DFT results

With DFT-r2SCAN, we obtain for Pb substituting for Sn in Ag2ZnSnS4 (space group I-4) (1 in 4) a lattice constant a of 5.820 Å, a lattice constant c of 10.92 Å, a mean distance from the doped site to its 4 nearest neighbours of 2.532 Å and a change in volume per atom of 0.810 %.

Calculations on Fe₉Al₂Ga (space group #71) with DFT-PBEsol yield a volume of 11.4 Å³/atom.